DFT results

hydroxylated α-cristobalite SiO2(101) with 4.9 single silanols per nm², reaction O-H* + Si(nPr)Cl3 → O-Si(nPr)Cl2* + HCl (first ligand exchange), periodic surface cell, 1.63 nm² by ωB97M-V//r2SCAN+rVV10 (remark: r2SCAN+rVV10 missed its lab check on barriers; a higher saddle may lie on the way) → activation energy with respect to the adsorbed reactant 0.82 eV, TS energy vs. separated reactants 0.18 eV, reverse activation energy from the adsorbed products 1.17 eV, overall reaction barrier, maximum energy rise from any state to a subsequent state, including product desorption 0.82 eV
Si(100)-(2×1) with Cl-Si-Si-Cl surface dimers (one Cl per dimer atom), reaction Cl* + BuSH → SBu* + HCl (BuSH = butanethiol), simulation cell cross-section 1.18 nm² by rev-vdW-DF2//r2SCAN+rVV10 (remark: r2SCAN+rVV10 missed its lab check on barriers; the saddle covers only part of the step) → energy barrier with respect to the adsorbed state 0.62 eV, apparent activation energy relative to the separated reactants 0.29 eV